With DFT-r2SCAN, we obtain for cuprous selenocyanate in R3m a computed band gap of 2.2 eV.
Calculations on the (013) surface of TaNiP in Pnma (no spin) with DFT-r2SCAN yield a surface energy of 2.0 J/m².
Calculations on HgCd3Se4 in P-43m with G0W0@r2SCAN (with r2SCAN's spin-orbit coupling added) yield a computed spin-orbit-corrected G0W0 minimum direct gap of 1.03 eV and a computed energy difference between the lowest direct and fundamental quasiparticle gaps (G₀W₀ including spin–orbit coupling) of 0.00 eV.
Calculations on Mg4CdSe5 in P3m1 with DFT-r2SCAN yield a compression modulus of 50 GPa.